monoclinic HfO2 [P21/c], interstitial H next to interstitial O, charge 0, spin 1/2, about C1 symmetry, nucleus: O with 1 O at 2.02 Å, 3 Hf at 2.18 to 2.19 Å and 1 H at 2.28 Å, with the most spin | PBEsol on HSE06 geometries (remark: this charge is never the stable one) | isotropic ¹⁷O hyperfine coupling a: -28.2 MHz | axial ¹⁷O hyperfine coupling b (A∥ = a + 2b): -93.6 MHz | quadrupole coupling eQVzz/h of ¹⁷O: -7.84 MHz | net spin on the atom (in its Voronoi cell): 0.576 electrons
alpha-quartz silicon(IV) oxide, substitutional Ir impurity at the Si site (Ir$_\text{Si}$), charge -3, spin 1, about C1 symmetry, nucleus: O with 2 Si at 1.61 Å, 3.37 Å from the atom with the most spin | r²SCAN on HSE06 geometries (remark: the ground state is unsure; in a test radical the isotropic part was over 25% off the all-electron value) | isotropic ¹⁷O hyperfine coupling a: -5.75 MHz | axial ¹⁷O hyperfine coupling b (A∥ = a + 2b): -0.87 MHz